Simulation summary

Compound; System; Method; Remark; Result
freestanding (100)-oriented ZrO2 thin film 4 cation layers thick, cut from the ferroelectric orthorhombic Pca2_1 phase; bare slab, in-plane cell relaxed, areas taken before relaxation, polar axis [001]; r²SCAN+rVV10; not checked against measurements; "average bond distance in metal layer 1 counting from the face with the higher vacuum energy 2.069 Å; average bond distance in metal layer 2 counting from the face with the higher vacuum energy 2.139 Å; average bond distance in metal layer 3 counting from the face with the higher vacuum energy 2.130 Å; average bond distance in metal layer 4 counting from the face with the higher vacuum energy 2.063 Å"
unsupported 5-cation-layer Hf0.5Zr0.5O2 (101) slab cleaved from the tetragonal P42/nmc phase; indexed with a = 3.6 Å, b = 3.6 Å, c = 5.2 Å, alternating Hf/Zr layers, coverage of 5 H2O per 45 Å² surface cell on each side; r²SCAN+rVV10; "not checked against measurements; some molecules are loosely bound and turn easily; sensitive to the arrangement of H"; "average bond distance in metal layer 1 counting from the face with the higher vacuum energy 2.112 Å; average bond distance in metal layer 2 counting from the face with the higher vacuum energy 2.131 Å; average bond distance in metal layer 3 counting from the face with the higher vacuum energy 2.142 Å; average bond distance in metal layer 4 counting from the face with the higher vacuum energy 2.144 Å; average bond distance in metal layer 5 counting from the face with the higher vacuum energy 2.125 Å"
a free-standing (001) film of 6 cation layers cut from polar orthorhombic (Pca21) HfO2; polar axis c, with 2 × (O added as a peroxide) on each face per 26 Å² cell, faces named by its polarization as cut; r²SCAN+rVV10; "not checked against measurements; the film left that phase as it relaxed, and what it became depends on the search"; "mean nearest-neighbor cation–anion distance in cation layer 1 from the polarization's positive face 2.101 Å; mean nearest-neighbor cation–anion distance in cation layer 2 from the polarization's positive face 2.117 Å; mean nearest-neighbor cation–anion distance in cation layer 3 from the polarization's positive face 2.120 Å; mean nearest-neighbor cation–anion distance in cation layer 4 from the polarization's positive face 2.120 Å; mean nearest-neighbor cation–anion distance in cation layer 5 from the polarization's positive face 2.117 Å; mean nearest-neighbor cation–anion distance in cation layer 6 from the polarization's positive face 2.101 Å"